DFT results

Formula, System, Functional, Remark, Result
an isolated pair of neutral In and W atoms, "lowest electronic state found, relative to the separate atoms", scalar-relativistic Hartree-Fock, "not checked against measurements; lacks spin-orbit coupling, which matters here", interaction energy at a separation of 1.1 Å 181.0 eV; interaction energy at a separation of 1.2 Å 121.0 eV; interaction energy at a separation of 1.3 Å 82.22 eV; interaction energy at a separation of 1.4 Å 55.78 eV; interaction energy at a separation of 1.5 Å 38.26 eV; interaction energy at a separation of 1.6 Å 26.55 eV
an isolated pair of neutral As and La atoms, "lowest electronic state found, relative to the separate atoms", scalar-relativistic r2SCAN, not checked against measurements, interaction energy at a separation of 0.7 Å 880.2 eV; interaction energy at a separation of 0.8 Å 528.8 eV; interaction energy at a separation of 0.9 Å 328.5 eV; interaction energy at a separation of 1 Å 213.5 eV
an isolated pair of neutral Co and I atoms, "lowest electronic state found, relative to the separate atoms", scalar-relativistic LDA, not checked against measurements, interaction energy at a separation of 0.7 Å 658.9 eV; interaction energy at a separation of 0.8 Å 404.1 eV; interaction energy at a separation of 0.9 Å 250.2 eV; interaction energy at a separation of 1 Å 152.7 eV; interaction energy at a separation of 1.1 Å 94.06 eV; interaction energy at a separation of 1.2 Å 59.65 eV
an isolated pair of neutral Mn and Zn atoms, "lowest electronic state found, relative to the separate atoms", scalar-relativistic LDA, not checked against measurements, interaction energy at a separation of 0.6 Å 630.8 eV; interaction energy at a separation of 0.7 Å 362.3 eV; interaction energy at a separation of 0.8 Å 220.4 eV; interaction energy at a separation of 0.9 Å 137.0 eV; interaction energy at a separation of 1 Å 85.51 eV; interaction energy at a separation of 1.1 Å 54.25 eV
an isolated pair of neutral Ru and Ba atoms, "lowest electronic state found, relative to the separate atoms", scalar-relativistic PBE0, not checked against measurements, interaction energy at a separation of 0.8 Å 665.6 eV; interaction energy at a separation of 0.9 Å 421.4 eV; interaction energy at a separation of 1 Å 264.9 eV; interaction energy at a separation of 1.1 Å 165.1 eV; interaction energy at a separation of 1.2 Å 102.1 eV; interaction energy at a separation of 1.3 Å 62.63 eV
molybdenum–lutetium neutral-atom pair in isolation, "lowest electronic state found, relative to the separate atoms", scalar-relativistic MP2, "not checked against measurements; far from CCSD(T), as second order isn't enough", interaction energy at a separation of 1.4 Å 25.64 eV; interaction energy at a separation of 1.5 Å 14.05 eV; interaction energy at a separation of 1.6 Å 7.029 eV
an isolated pair of neutral Ne and W atoms, "lowest electronic state found, relative to the separate atoms", scalar-relativistic r2SCAN, "not checked against measurements; lacks spin-orbit coupling, which matters here", interaction energy at a separation of 0.8 Å 195.8 eV; interaction energy at a separation of 0.9 Å 121.4 eV; interaction energy at a separation of 1 Å 77.76 eV; interaction energy at a separation of 1.1 Å 50.71 eV; interaction energy at a separation of 1.2 Å 33.62 eV; interaction energy at a separation of 1.3 Å 21.81 eV
rubidium–barium neutral-atom pair in isolation, "lowest electronic state found, relative to the separate atoms", scalar-relativistic PBE0, not checked against measurements, interaction energy at a separation of 3.75 Å 0.103 eV; interaction energy at a separation of 4 Å -0.081 eV
an isolated pair of neutral Mn atoms, "lowest electronic state found, relative to the separate atoms", scalar-relativistic LDA, not checked against measurements, interaction energy at a separation of 1.1 Å 24.83 eV; interaction energy at a separation of 1.2 Å 11.32 eV; interaction energy at a separation of 1.3 Å 4.038 eV; interaction energy at a separation of 1.4 Å 0.436 eV; interaction energy at a separation of 1.5 Å -1.094 eV; interaction energy at a separation of 1.6 Å -1.502 eV
manganese–silver neutral-atom pair in isolation, "lowest electronic state found, relative to the separate atoms", scalar-relativistic r2SCAN, not checked against measurements, interaction energy at a separation of 2 Å 0.209 eV; interaction energy at a separation of 2.2 Å -0.923 eV; interaction energy at a separation of 2.4 Å -1.311 eV
an isolated pair of neutral N and Cd atoms, "lowest electronic state found, relative to the separate atoms", scalar-relativistic LDA, not checked against measurements, interaction energy at a separation of 1 Å 48.87 eV; interaction energy at a separation of 1.1 Å 30.45 eV; interaction energy at a separation of 1.2 Å 18.74 eV; interaction energy at a separation of 1.3 Å 11.25 eV; interaction energy at a separation of 1.4 Å 6.471 eV; interaction energy at a separation of 1.5 Å 3.483 eV
fluorine–germanium neutral-atom pair in isolation, "lowest electronic state found, relative to the separate atoms", scalar-relativistic LDA, not checked against measurements, interaction energy at a separation of 1 Å 34.23 eV; interaction energy at a separation of 1.1 Å 16.26 eV; interaction energy at a separation of 1.2 Å 5.809 eV; interaction energy at a separation of 1.3 Å -0.171 eV; interaction energy at a separation of 1.4 Å -3.509 eV; interaction energy at a separation of 1.5 Å -5.287 eV
an isolated pair of neutral Na and Re atoms, "lowest electronic state found, relative to the separate atoms", scalar-relativistic CCSD(T), "not checked against measurements; lacks spin-orbit coupling, which matters here", interaction energy at a separation of 1.5 Å 13.13 eV; interaction energy at a separation of 1.6 Å 9.335 eV; interaction energy at a separation of 1.8 Å 4.921 eV; interaction energy at a separation of 2 Å 2.531 eV; interaction energy at a separation of 2.6 Å 0.238 eV
silicon–tellurium neutral-atom pair in isolation, "lowest electronic state found, relative to the separate atoms", scalar-relativistic r2SCAN, not checked against measurements, interaction energy at a separation of 2 Å -3.544 eV
an isolated pair of neutral He and Rh atoms, "lowest electronic state found, relative to the separate atoms", scalar-relativistic MP2, not checked against measurements, interaction energy at a separation of 0.7 Å 65.10 eV; interaction energy at a separation of 0.8 Å 38.74 eV; interaction energy at a separation of 0.9 Å 23.21 eV; interaction energy at a separation of 1 Å 13.80 eV; interaction energy at a separation of 1.1 Å 8.070 eV; interaction energy at a separation of 1.2 Å 4.610 eV
nitrogen–barium neutral-atom pair in isolation, "lowest electronic state found, relative to the separate atoms", scalar-relativistic Hartree-Fock, not checked against measurements, interaction energy at a separation of 0.2 Å 7183.9 eV; interaction energy at a separation of 0.25 Å 4430.4 eV; interaction energy at a separation of 0.3 Å 2926.3 eV; interaction energy at a separation of 0.35 Å 2042.3 eV; interaction energy at a separation of 0.4 Å 1470.4 eV; interaction energy at a separation of 0.45 Å 1073.3 eV
potassium–platinum neutral-atom pair in isolation, "lowest electronic state found, relative to the separate atoms", scalar-relativistic r2SCAN, not checked against measurements, interaction energy at a separation of 0.3 Å 8506.1 eV; interaction energy at a separation of 0.35 Å 5712.0 eV; interaction energy at a separation of 0.4 Å 3944.1 eV; interaction energy at a separation of 0.45 Å 2783.0 eV; interaction energy at a separation of 0.5 Å 2012.4 eV; interaction energy at a separation of 0.6 Å 1124.2 eV
an isolated pair of neutral Al and As atoms, "lowest electronic state found, relative to the separate atoms", scalar-relativistic r2SCAN, not checked against measurements, interaction energy at a separation of 0.5 Å 862.6 eV; interaction energy at a separation of 0.6 Å 500.2 eV; interaction energy at a separation of 0.7 Å 288.0 eV; interaction energy at a separation of 0.8 Å 170.6 eV; interaction energy at a separation of 0.9 Å 105.8 eV; interaction energy at a separation of 1 Å 68.39 eV
isolated neutral Be–Be atom pair, "lowest electronic state found, relative to the separate atoms", scalar-relativistic ωB97M-V, not checked against measurements, interaction energy at a separation of 0.25 Å 329.8 eV; interaction energy at a separation of 0.3 Å 229.2 eV; interaction energy at a separation of 0.35 Å 163.5 eV; interaction energy at a separation of 0.4 Å 119.4 eV; interaction energy at a separation of 0.45 Å 89.20 eV; interaction energy at a separation of 0.5 Å 68.28 eV
an isolated pair of neutral F and Ba atoms, "lowest electronic state found, relative to the separate atoms", scalar-relativistic Hartree-Fock, not checked against measurements, interaction energy at a separation of 0.2 Å 8957.9 eV; interaction energy at a separation of 0.25 Å 5516.5 eV; interaction energy at a separation of 0.3 Å 3657.1 eV; interaction energy at a separation of 0.35 Å 2550.0 eV; interaction energy at a separation of 0.4 Å 1816.1 eV; interaction energy at a separation of 0.45 Å 1312.2 eV
an isolated pair of neutral I and Hf atoms, "lowest electronic state found, relative to the separate atoms", scalar-relativistic MP2, "not checked against measurements; lacks spin-orbit coupling, which matters here", interaction energy at a separation of 1.1 Å 194.2 eV; interaction energy at a separation of 1.2 Å 129.0 eV; interaction energy at a separation of 1.3 Å 86.71 eV; interaction energy at a separation of 1.4 Å 58.71 eV; interaction energy at a separation of 1.5 Å 39.38 eV; interaction energy at a separation of 1.6 Å 25.80 eV
potassium–bromine neutral-atom pair in isolation, "lowest electronic state found, relative to the separate atoms", scalar-relativistic r2SCAN, not checked against measurements, interaction energy at a separation of 1.1 Å 85.52 eV; interaction energy at a separation of 1.2 Å 58.21 eV; interaction energy at a separation of 1.3 Å 40.47 eV; interaction energy at a separation of 1.4 Å 28.64 eV; interaction energy at a separation of 1.5 Å 20.28 eV; interaction energy at a separation of 1.6 Å 13.74 eV
lithium–neon neutral-atom pair in isolation, "lowest electronic state found, relative to the separate atoms", scalar-relativistic Hartree-Fock, not checked against measurements, interaction energy at a separation of 2 Å 0.273 eV; interaction energy at a separation of 2.2 Å 0.220 eV; interaction energy at a separation of 2.4 Å 0.180 eV; interaction energy at a separation of 2.6 Å 0.144 eV; interaction energy at a separation of 2.8 Å 0.112 eV
technetium–antimony neutral-atom pair in isolation, "lowest electronic state found, relative to the separate atoms", scalar-relativistic LDA, not checked against measurements, interaction energy at a separation of 2.4 Å -3.677 eV